PET-OMAD-S (machine-learned potential) gives Zn substituting for Si in WSi2 (space group Immm) (under -0.5% of biaxial strain in the (100) plane, 1 in 18) a substitutional energy of 1.0 eV.